Relaxed structures from a DFT study of these cases, among others:
- a bilayer of SnSSe (S-Sn-Se from the bottom) on ZrSe2 in AbC AbC stacking; sites lettered from the bottom, anions in capitals, strained to a common lattice
- a bilayer of SnSSe (S-Sn-Se from the bottom) on ZrSe2 in AbC BcA stacking; sites lettered from the bottom, anions in capitals, strained to a common lattice
- a bilayer of SnSSe (S-Sn-Se from the bottom) on ZrSe2 midway between AbC AbC and AbC BcA stacking; sites lettered from the bottom, anions in capitals, strained to a common lattice
- a bilayer of SnSSe (S-Sn-Se from the bottom) on ZrSe2 in AbC CaB stacking; sites lettered from the bottom, anions in capitals, strained to a common lattice
- a bilayer of SnSSe (S-Sn-Se from the bottom) on ZrSe2 sliding from AbC AbC to AbC BcA stacking; sites lettered from the bottom, anions in capitals, strained to a common lattice
- a bilayer of SnSSe (S-Sn-Se from the bottom) on ZrSe2 with its upper layer shifted 1/6 of the cell's long diagonal from AbC CaB stacking; sites lettered from the bottom, anions in capitals, strained to a common lattice
- a bilayer of SnSSe (S-Sn-Se from the bottom) on ZrSe2 with its upper layer shifted 5/12 of the cell's long diagonal from AbC CaB stacking; sites lettered from the bottom, anions in capitals, strained to a common lattice
- a bilayer of SnSSe (S-Sn-Se from the bottom) on ZrSe2 with its upper layer shifted 7/12 of the cell's long diagonal from AbC CaB stacking; sites lettered from the bottom, anions in capitals, strained to a common lattice

They can include metastable forms, forms that only their symmetry keeps from distorting, and reference structures, such as a clean host or a free molecule. Many lattices were held, and may come from another functional.

A free-standing sheet (1 S, 3 Se, 1 Sn and 1 Zr atoms), relaxed in r2SCAN+rVV10:
6
Lattice="3.2585 -1.8813 0 3.2585 1.8813 0 0 0 24" pbc="T T F"
Se 0 0 7.04
Zr 2.172 0 8.622
Se 4.345 0 10.202
S 4.345 0 13.93
Sn 0 0 15.369
Se 2.172 0 16.961

A free-standing sheet (1 S, 3 Se, 1 Sn and 1 Zr atoms), relaxed in r2SCAN+rVV10 with the layers' lateral shift held:
6
Lattice="3.2585 -1.8813 0 3.2585 1.8813 0 0 0 24" pbc="T T F"
Se 0.001 0 7.19
Zr 2.176 0 8.771
Se 4.34 0 10.351
S 5.442 0 13.78
Sn 1.082 0 15.22
Se 3.251 0 16.811

A free-standing sheet (1 S, 3 Se, 1 Sn and 1 Zr atoms), relaxed in r2SCAN+rVV10:
6
Lattice="3.2585 -1.8813 0 3.2585 1.8813 0 0 0 24" pbc="T T F"
Se 0 0 7.401
Zr 2.172 0 8.982
Se 4.345 0 10.564
S 0 0 13.569
Sn 2.172 0 15.009
Se 4.345 0 16.6

A free-standing sheet (1 S, 3 Se, 1 Sn and 1 Zr atoms), relaxed in r2SCAN+rVV10 with the layers' lateral shift held:
6
Lattice="3.2585 -1.8813 0 3.2585 1.8813 0 0 0 24" pbc="T T F"
Se -0.001 0 7.359
Zr 2.17 0 8.94
Se 4.347 0 10.522
S 0.534 0 13.611
Sn 2.719 0 15.051
Se 4.894 0 16.641

A free-standing sheet (1 S, 3 Se, 1 Sn and 1 Zr atoms), relaxed in r2SCAN+rVV10 with the layers' lateral shift held:
6
Lattice="3.2585 -1.8813 0 3.2585 1.8813 0 0 0 24" pbc="T T F"
Se 0 0 7.312
Zr 2.172 0 8.893
Se 4.345 0 10.475
S 1.08 0 13.658
Sn 3.26 0 15.098
Se 5.435 0 16.688

A free-standing sheet (1 S, 3 Se, 1 Sn and 1 Zr atoms), relaxed in r2SCAN+rVV10 with the layers' lateral shift held:
6
Lattice="3.2585 -1.8813 0 3.2585 1.8813 0 0 0 24" pbc="T T F"
Se 0.001 0 7.313
Zr 2.173 0 8.894
Se 4.344 0 10.476
S 1.628 0 13.657
Sn 3.802 0 15.097
Se 5.974 0 16.687

A free-standing sheet (1 S, 3 Se, 1 Sn and 1 Zr atoms), relaxed in r2SCAN+rVV10:
6
Lattice="3.2585 -1.8813 0 3.2585 1.8813 0 0 0 24" pbc="T T F"
Se 0 0 7.333
Zr 2.172 0 8.914
Se 4.345 0 10.496
S 2.172 0 13.637
Sn 4.345 0 15.077
Se 0 0 16.667

A free-standing sheet (1 S, 3 Se, 1 Sn and 1 Zr atoms), relaxed in r2SCAN+rVV10 with the layers' lateral shift held:
6
Lattice="3.2585 -1.8813 0 3.2585 1.8813 0 0 0 24" pbc="T T F"
Se 6.516 0 7.173
Zr 2.17 0 8.755
Se 4.348 0 10.336
S 3.251 0 13.797
Sn 5.434 0 15.236
Se 1.091 0 16.827

A free-standing sheet (1 S, 3 Se, 1 Sn and 1 Zr atoms), relaxed in rev-vdW-DF2:
6
Lattice="3.259 -1.8816 0 3.259 1.8816 0 0 0 24" pbc="T T F"
Se 0 0 7.056
Zr 2.173 0 8.651
Se 4.345 0 10.242
S 4.345 0 13.853
Sn 0 0 15.322
Se 2.173 0 16.945

A free-standing sheet (1 S, 3 Se, 1 Sn and 1 Zr atoms), relaxed in rev-vdW-DF2 with the layers' lateral shift held:
6
Lattice="3.259 -1.8816 0 3.259 1.8816 0 0 0 24" pbc="T T F"
Se 0.001 0 7.205
Zr 2.177 0 8.799
Se 4.34 0 10.391
S 5.447 0 13.704
Sn 1.081 0 15.174
Se 3.249 0 16.797

A free-standing sheet (1 S, 3 Se, 1 Sn and 1 Zr atoms), relaxed in rev-vdW-DF2:
6
Lattice="3.259 -1.8816 0 3.259 1.8816 0 0 0 24" pbc="T T F"
Se 0 0 7.423
Zr 2.173 0 9.017
Se 4.345 0 10.613
S 0 0 13.485
Sn 2.173 0 14.955
Se 4.345 0 16.576

A free-standing sheet (1 S, 3 Se, 1 Sn and 1 Zr atoms), relaxed in rev-vdW-DF2 with the layers' lateral shift held:
6
Lattice="3.259 -1.8816 0 3.259 1.8816 0 0 0 24" pbc="T T F"
Se 0 0 7.381
Zr 2.17 0 8.974
Se 4.348 0 10.569
S 0.53 0 13.528
Sn 2.721 0 14.997
Se 4.897 0 16.619

A free-standing sheet (1 S, 3 Se, 1 Sn and 1 Zr atoms), relaxed in rev-vdW-DF2 with the layers' lateral shift held:
6
Lattice="3.259 -1.8816 0 3.259 1.8816 0 0 0 24" pbc="T T F"
Se 0 0 7.328
Zr 2.171 0 8.921
Se 4.347 0 10.516
S 1.077 0 13.581
Sn 3.262 0 15.051
Se 5.438 0 16.673

A free-standing sheet (1 S, 3 Se, 1 Sn and 1 Zr atoms), relaxed in rev-vdW-DF2 with the layers' lateral shift held:
6
Lattice="3.259 -1.8816 0 3.259 1.8816 0 0 0 24" pbc="T T F"
Se 0.001 0 7.322
Zr 2.173 0 8.915
Se 4.345 0 10.51
S 1.628 0 13.587
Sn 3.802 0 15.057
Se 5.976 0 16.678

A free-standing sheet (1 S, 3 Se, 1 Sn and 1 Zr atoms), relaxed in rev-vdW-DF2:
6
Lattice="3.259 -1.8816 0 3.259 1.8816 0 0 0 24" pbc="T T F"
Se 0 0 7.341
Zr 2.173 0 8.933
Se 4.345 0 10.529
S 2.173 0 13.568
Sn 4.345 0 15.039
Se 0 0 16.659

A free-standing sheet (1 S, 3 Se, 1 Sn and 1 Zr atoms), relaxed in rev-vdW-DF2 with the layers' lateral shift held:
6
Lattice="3.259 -1.8816 0 3.259 1.8816 0 0 0 24" pbc="T T F"
Se 6.516 0 7.186
Zr 2.171 0 8.78
Se 4.349 0 10.372
S 3.25 0 13.724
Sn 5.435 0 15.193
Se 1.092 0 16.815

A free-standing sheet (1 S, 3 Se, 1 Sn and 1 Zr atoms), relaxed in optB86b-vdW:
6
Lattice="3.2535 -1.8784 0 3.2535 1.8784 0 0 0 24" pbc="T T F"
Se 0 0 7.053
Zr 2.169 0 8.65
Se 4.338 0 10.244
S 4.338 0 13.856
Sn 0 0 15.325
Se 2.169 0 16.948

A free-standing sheet (1 S, 3 Se, 1 Sn and 1 Zr atoms), relaxed in optB86b-vdW with the layers' lateral shift held:
6
Lattice="3.2535 -1.8784 0 3.2535 1.8784 0 0 0 24" pbc="T T F"
Se 0.001 0 7.199
Zr 2.173 0 8.796
Se 4.333 0 10.391
S 5.438 0 13.709
Sn 1.079 0 15.179
Se 3.243 0 16.802

A free-standing sheet (1 S, 3 Se, 1 Sn and 1 Zr atoms), relaxed in optB86b-vdW:
6
Lattice="3.2535 -1.8784 0 3.2535 1.8784 0 0 0 24" pbc="T T F"
Se 0 0 7.416
Zr 2.169 0 9.012
Se 4.338 0 10.61
S 0 0 13.493
Sn 2.169 0 14.962
Se 4.338 0 16.584

A free-standing sheet (1 S, 3 Se, 1 Sn and 1 Zr atoms), relaxed in optB86b-vdW with the layers' lateral shift held:
6
Lattice="3.2535 -1.8784 0 3.2535 1.8784 0 0 0 24" pbc="T T F"
Se 0 0 7.373
Zr 2.167 0 8.969
Se 4.341 0 10.566
S 0.53 0 13.535
Sn 2.716 0 15.005
Se 4.889 0 16.627

A free-standing sheet (1 S, 3 Se, 1 Sn and 1 Zr atoms), relaxed in optB86b-vdW with the layers' lateral shift held:
6
Lattice="3.2535 -1.8784 0 3.2535 1.8784 0 0 0 24" pbc="T T F"
Se 0 0 7.32
Zr 2.168 0 8.916
Se 4.339 0 10.513
S 1.075 0 13.588
Sn 3.256 0 15.058
Se 5.429 0 16.68

A free-standing sheet (1 S, 3 Se, 1 Sn and 1 Zr atoms), relaxed in optB86b-vdW with the layers' lateral shift held:
6
Lattice="3.2535 -1.8784 0 3.2535 1.8784 0 0 0 24" pbc="T T F"
Se 0.001 0 7.317
Zr 2.169 0 8.912
Se 4.337 0 10.509
S 1.626 0 13.592
Sn 3.796 0 15.062
Se 5.966 0 16.684

A free-standing sheet (1 S, 3 Se, 1 Sn and 1 Zr atoms), relaxed in optB86b-vdW:
6
Lattice="3.2535 -1.8784 0 3.2535 1.8784 0 0 0 24" pbc="T T F"
Se 0 0 7.334
Zr 2.169 0 8.929
Se 4.338 0 10.527
S 2.169 0 13.575
Sn 4.338 0 15.045
Se 0 0 16.666

A free-standing sheet (1 S, 3 Se, 1 Sn and 1 Zr atoms), relaxed in optB86b-vdW with the layers' lateral shift held:
6
Lattice="3.2535 -1.8784 0 3.2535 1.8784 0 0 0 24" pbc="T T F"
Se 6.505 0 7.181
Zr 2.168 0 8.777
Se 4.342 0 10.372
S 3.244 0 13.729
Sn 5.426 0 15.198
Se 1.09 0 16.82

A free-standing sheet (1 S, 3 Se, 1 Sn and 1 Zr atoms), relaxed in LDA:
6
Lattice="3.2064 -1.8512 0 3.2064 1.8512 0 0 0 24" pbc="T T F"
Se 0 0 7.139
Zr 2.138 0 8.718
Se 4.275 0 10.295
S 4.275 0 13.809
Sn 0 0 15.262
Se 2.138 0 16.862

A free-standing sheet (1 S, 3 Se, 1 Sn and 1 Zr atoms), relaxed in LDA with the layers' lateral shift held:
6
Lattice="3.2064 -1.8512 0 3.2064 1.8512 0 0 0 24" pbc="T T F"
Se 0.001 0 7.299
Zr 2.14 0 8.879
Se 4.272 0 10.457
S 5.358 0 13.646
Sn 1.064 0 15.101
Se 3.197 0 16.702

A free-standing sheet (1 S, 3 Se, 1 Sn and 1 Zr atoms), relaxed in LDA:
6
Lattice="3.2064 -1.8512 0 3.2064 1.8512 0 0 0 24" pbc="T T F"
Se 0 0 7.537
Zr 2.138 0 9.115
Se 4.275 0 10.7
S 0 0 13.408
Sn 2.138 0 14.862
Se 4.275 0 16.462

A free-standing sheet (1 S, 3 Se, 1 Sn and 1 Zr atoms), relaxed in LDA with the layers' lateral shift held:
6
Lattice="3.2064 -1.8512 0 3.2064 1.8512 0 0 0 24" pbc="T T F"
Se 6.412 0 7.495
Zr 2.136 0 9.073
Se 4.278 0 10.657
S 0.519 0 13.45
Sn 2.677 0 14.905
Se 4.82 0 16.505

A free-standing sheet (1 S, 3 Se, 1 Sn and 1 Zr atoms), relaxed in LDA with the layers' lateral shift held:
6
Lattice="3.2064 -1.8512 0 3.2064 1.8512 0 0 0 24" pbc="T T F"
Se 0 0 7.433
Zr 2.136 0 9.011
Se 4.277 0 10.594
S 1.058 0 13.511
Sn 3.21 0 14.967
Se 5.352 0 16.567

A free-standing sheet (1 S, 3 Se, 1 Sn and 1 Zr atoms), relaxed in LDA with the layers' lateral shift held:
6
Lattice="3.2064 -1.8512 0 3.2064 1.8512 0 0 0 24" pbc="T T F"
Se 0.001 0 7.423
Zr 2.137 0 9
Se 4.275 0 10.583
S 1.6 0 13.523
Sn 3.742 0 14.979
Se 5.881 0 16.578

A free-standing sheet (1 S, 3 Se, 1 Sn and 1 Zr atoms), relaxed in LDA:
6
Lattice="3.2064 -1.8512 0 3.2064 1.8512 0 0 0 24" pbc="T T F"
Se 0 0 7.44
Zr 2.138 0 9.015
Se 4.275 0 10.599
S 2.138 0 13.507
Sn 4.275 0 14.962
Se 0 0 16.562

A free-standing sheet (1 S, 3 Se, 1 Sn and 1 Zr atoms), relaxed in LDA with the layers' lateral shift held:
6
Lattice="3.2064 -1.8512 0 3.2064 1.8512 0 0 0 24" pbc="T T F"
Se 6.411 0 7.274
Zr 2.137 0 8.854
Se 4.277 0 10.432
S 3.2 0 13.672
Sn 5.346 0 15.126
Se 1.073 0 16.727

A free-standing sheet (1 S, 3 Se, 1 Sn and 1 Zr atoms), relaxed in r2SCAN+rVV10 with the layers' lateral shift held:
6
Lattice="3.2585 -1.8813 0 3.2585 1.8813 0 0 0 24" pbc="T T F"
Se 3.259 1.879 7.256
Zr 2.171 -0.002 8.838
Se 4.345 0.004 10.419
S 1.082 0.46 13.713
Sn 3.26 0.474 15.153
Se 5.434 0.478 16.744
